formula & case & theory & electron affinity [eV] \\
\hline
WTe$_2$ (tungsten ditelluride) & isolated sheet & DFT (r2SCAN) & 3.50 \\